First-principles data

Calculations on C6H14N2 (P21/c) with r2SCAN+rVV10 yield a heat of formation of -0.1 eV atom⁻¹. With r2SCAN, we obtain for NaLiRhO3 (C2/m) an average Bader volume of Na of 7.2 Å3, an average Bader volume of Li of 3.2 Å3, an average Bader volume of Rh of 11.0 Å3 and an average Bader volume of O of 13.0 Å3. Calculations on Mg14ZnVO16 (Pmmm) with HSE06 yield a magnitude of the largest V magnetic moment within atomic spheres of 2.19 μ_B. Calculations on SrSn4Se8 (R-3m) with r2SCAN+rVV10 yield a shear modulus of elasticity of 16.0 GPa, an E-modulus of 40.1 GPa, a Poisson's coefficient ν of 0.25, a density of 5.01 g/cm³, a bulk modulus under hydrostatic loading of 24.4 GPa and a universal anisotropy index A^U of 0.98. Calculations on MnNi5Rh4 (C2/m) with r2SCAN yield a maximum ρλ over the transport axes of 12.1 ×10⁻¹⁶ Ω m² and a spin polarisation of the current of 27 %. With r2SCAN, we obtain for RaTaF7 (P21/m) a Bader partial charge averaged over Ra sites of 1.83 e, a Bader partial charge averaged over Ta sites of 3.29 e and a Bader partial charge averaged over F sites of -0.73 e. With r2SCAN, we obtain for Na3HfV2Se6 (C2/m) a dNN(V–Se) of 2.62 Å, a dNN(Hf–Se) of 2.66 Å and a dNN(Na–Se) of 2.94 Å. With r2SCAN+rVV10, we obtain for ordered Cs0.5Na0.5Br (P4/nmm) a volume of 37 A^3/atom.